| formula | space group | functional | remark | formation energy [eV per atom] | experimental value |
|---|---|---|---|---|---|
| chalcopyrite ZnGeAs2 | I-42d | DFT (r2SCAN) | - | -0.23 | formation enthalpy = -73.2 kJ/mol |
| Zn₂HgS₃ | No. 24 | hybrid DFT (HSE06) | - | -0.55 | - |
| NaLi₂Se₃S₆ | No. 44 | DFT (PBEsol) | - | -0.43 | - |
| RuPdGaAl | No. 216 | DFT (r2SCAN) | - | -0.65 | - |
| Ga₄TeSe₂S | No. 6 | rVV10 | - | -0.53 | - |
| CaCuGa₂Ge | No. 107 | DFT (PBEsol) | - | -0.43 | - |
| MgZn₄SeTe₄ | No. 44 | DFT (PBEsol) | - | -0.54 | - |
| ZnCN2 | R-3m | rVV10 | - | -0.09 | - |
| MgPb4Te3SSe | Cm | DFT (r2SCAN) | - | -0.66 | - |
| SrAu₂GeSn | No. 44 | DFT (PBEsol) | - | -0.53 | - |
| BaCu₂O₂ | No. 141 | r2SCAN+rVV10 | - | -1.52 | - |
| InAlCl6 | C2 | rVV10 | - | -1.50 | - |
| Y₃Sc₂AlN₆ | No. 123 | PET-MAD-S 1.6 (machine-learned potential) | - | -1.76 | - |
| Cs₂KNaOAt₂ | No. 71 | DFT-LDA | - | -1.41 | - |
| Ti₂Pd₂Cu₂InAl | No. 115 | PET-OMat-S (machine-learned potential) | - | -0.46 | - |
| Sc₂SeTe | No. 194 | WC | - | -1.41 | - |
| Ag₂Rh₅ | No. 139 | PET-MAD-S 1.6 (machine-learned potential) | - | 0.07 | - |
| Ga₃InP₃Sb | No. 38 | WC | - | -0.25 | - |
| Hg₆SeTe₅ | No. 115 | PET-OMat-S (machine-learned potential) | - | -0.16 | - |
| RhCu₂Ga | No. 123 | BLYP | - | -0.24 | - |
| Ba3Sr3S2Se4 | Cm | hybrid DFT (HSE06) | - | -2.27 | - |
| AgCuIn₂Bi₂ | No. 22 | r2SCAN+SOC | - | 0.15 | - |
| LaScZn₂ | No. 225 | hybrid DFT (HSE06) | doubtful: it includes the strain energy of another functional's geometry | -0.31 | - |
| Cs3RbAu2P2 | Pm | r2SCAN+D4+SOC | - | -0.55 | - |
| Zr₂IrPtCu₂Al₂ | No. 115 | r2SCAN+SOC | doubtful: it includes the strain energy of another functional's geometry | -0.75 | - |
| Cs2NaNbSe4 | I-42m | DFT-LDA | - | -1.06 | - |
| LuAuOSe | No. 67 | DFT (PBEsol) | - | -1.86 | - |
| ZnSiPAs | No. 24 | PET-OMat-S+D3(BJ) (machine-learned potential) | - | -0.22 | - |
| Sn₂Cd₂STe₂Se | No. 6 | DFT (r2SCAN) | doubtful: it includes the strain energy of another functional's geometry | -0.39 | - |
| Ti₆HfSiC₄ | No. 187 | DFT (r2SCAN) | - | -0.86 | - |
| Zr4ZnGa | I422 | PET-OMAD-S (machine-learned potential) | - | -0.34 | - |
| Sn₈CSi | No. 82 | hybrid DFT (HSE06) | - | 0.28 | - |